First-principles data

compound, space group, case, method, remark, substitution energy [eV]
Ru7Hf4Ge6, "Im-3m, No. 229", "Nb atom occupying a Hf lattice site, 1 in 8", rev-vdW-DF2, doubtful: it includes the strain energy of another functional's geometry, 1.51
Cu3YSe3, "R-3, No. 148", "Mg atom occupying a Cu lattice site, 1 in 12", hybrid DFT (HSE06), doubtful: it includes the strain energy of another functional's geometry, 0.18
TiCu2Ag2S4, "I-42m, No. 121", "Al atom occupying a Ti lattice site, 1 in 4", DFT (LDA), doubtful: it includes the strain energy of another functional's geometry, 2.67
orthorhombic InS, -, "Pt atom occupying an In lattice site, 1 in 16", hybrid DFT (HSE06), doubtful: it includes the strain energy of another functional's geometry, 2.72
InKO2, "R-3m, No. 166", "Zn atom occupying an In lattice site, 1 in 7", DFT (r2SCAN), -, 2.89
Mg2NiBr6, C2/m, "Te substituting for Br (next to 2 Mg and 1 Ni), 1 in 18", r²SCAN+rVV10, -, 2.94
CoTlB2O6, "R-3, No. 148", "Ni atom occupying a Co lattice site, 1 in 4", DFT (PBEsol), doubtful, 0.90
HfS3, "P21/m, No. 11", "Bi atom occupying a S lattice site (site 3 of 3), 1 in 24", r²SCAN+D3(BJ)-ATM, doubtful: it includes the strain energy of another functional's geometry, 4.51
GeSe2, "Fdd2, No. 43", "Sc atom occupying a Ge lattice site (site 1 of 2), 1 in 12", DFT (r2SCAN), -, -2.78
tetragonal BaTiO3, P4mm, "Y substituting for Ba, 1 in 8", r²SCAN+rVV10, -, -0.30
RhLi3H4, "Cmcm, No. 63", "Ni atom occupying a Rh lattice site, 1 in 8", DFT (PBEsol), -, 1.03
ordered K0.5Na0.5RuO3, "C2/c, No. 15", "Ba atom occupying a K lattice site, 1 in 4", DFT (PBEsol), not the ground state; doubtful, -2.34
AlIn2Sc5, "Fmmm, No. 69", "Zn atom occupying an Al lattice site, 1 in 4", MACE-MPA-0 (machine-learned potential), doubtful: it relaxed to a cell whose proportions differ from the given one's by over 8%, 0.53
ThRh2B2C, I4/mmm, "Ga substituting for B, 1 in 10", r²SCAN+rVV10, doubtful: it includes the strain energy of another functional's geometry, 1.76
3R-CuScO2, -, "Lu atom occupying a Sc lattice site, 1 in 7", DFT (r2SCAN), -, 0.20
Sn3GaPt12, "P4/mmm, No. 123", "Au atom occupying a Pt lattice site (site 2 of 5), 1 in 24", DFT (PBEsol), -, 0.67
Ga2V3N, "P4132, No. 213", "F atom occupying a N lattice site, 1 in 4", DFT (r2SCAN), -, 0.95
PtCoIr, "I4mm, No. 107", "Mn atom occupying an Ir lattice site, 1 in 18", r²SCAN+rVV10, doubtful: it includes the strain energy of another functional's geometry, -1.02
cubic perovskite BaNbO3, Pm-3m, "Sb substituting for Nb, 1 in 8", optB88-vdW, doubtful, 5.84
InIr2Sc, "Fm-3m, No. 225", "Sn atom occupying an In lattice site, 1 in 8", r²SCAN+SOC, doubtful: it includes the strain energy of another functional's geometry, 0.25
rock-salt GaTe, Fm-3m, "B substituting for Te, 1 in 16", DFT (r2SCAN), doubtful, 2.72
ordered In0.5Ga0.5As, "Pmm2, No. 25", "Bi atom occupying an As lattice site (next to 3 Ga and 1 In), 1 in 12", optB88-vdW, doubtful: it includes the strain energy of another functional's geometry, 0.85
Hf4NiGe4, C2/m, "V substituting for Hf (14-fold site), 1 in 12", optB88-vdW, doubtful: it includes the strain energy of another functional's geometry, 1.60
InPt2ScSr, "I-4m2, No. 119", "Zr atom occupying a Sc lattice site, 1 in 5", PET-OMat-S (machine-learned potential), -, 0.46
Cr2Y2C3, "C2/m, No. 12", "P atom occupying a C lattice site (3-fold site), 1 in 12", DFT (r2SCAN), -, -0.69
MgGeAs2, I-42d, "Zn substituting for Mg, 1 in 8", DFT (PBEsol), -, 0.60
Zn2HgO3, "Fdd2, No. 43", "In atom occupying a Zn lattice site (site 1 of 3), 1 in 8", r²SCAN+D3(BJ)-ATM, -, -0.31
A15 Nb3Pt, Pm-3n, "Hf substituting for Nb, 1 in 24", PET-OMat-S (machine-learned potential), -, -0.17
Ba2V3O9, P21, "Sr substituting for Ba (10-fold site), 1 in 4", DFT (r2SCAN), -, 0.13
Cu2CdSiS4, Pmn21, "Fe substituting for Cu, 1 in 8", PET-OMat-S (machine-learned potential), -, 0.95
MgTiF6, R-3, "Ga substituting for Ti, 1 in 4", DFT (PBEsol), -, 7.70
Ta4SrO11, "P6322, No. 182", "Sc atom occupying a Ta lattice site (site 1 of 2), 1 in 8", hybrid DFT (HSE06), doubtful: it includes the strain energy of another functional's geometry, 5.52